DFT results

- LiHg3 [P63/mmc], at a (0001) biaxial strain of +1.2%: r2SCAN N(E) within ~0.4 eV of EF 0.285 states/eV per atom
- ordered Sn0.125Si0.875C [F-43m], neutral Vac_C defect (next to 3 Si and 1 Sn), 32-atom cell, chemical potentials of the pure elements: MACE-MPA-0 (machine-learned potential) formation energy E_f 1.6 eV
- In2AlGaSe4, sheet: r2SCAN formation energy from the elements -0.6 eV/atom
- Nb6AlAs [Pm-3], Ge_As defect, site fraction 1/4: rev-vdW-DF2 (remark: doubtful: it includes the strain energy of another functional's geometry) ΔE_sub 0.5 eV
- MgZnHF3 [Cmcm]: PET-MAD-S 1.6 (machine-learned potential) incompressibility 89 GPa
- RuPdGe2(010) surface [Pmn21], 11.6 Å thin film: HSE03 work function 4.8 eV
- WSiGe(010) surface [Cmmm], 4.0 Å thin film: LDA ⟨dNN⟩ 2.532 Å, slab thickness between the outermost nuclei 2.673 Å, shortest interatomic distance 2.370 Å
- hexagonal close-packed Ni(0001) surface, 18.1 Å thin film: LDA (remark: doubtful: it includes the strain energy of another functional's geometry) specific surface energy 2.4 J m⁻² [expt.: Ni (fcc, Fm-3m): mean surface energy = 2.27 J/m² (best value, extrapolated to 0 K)]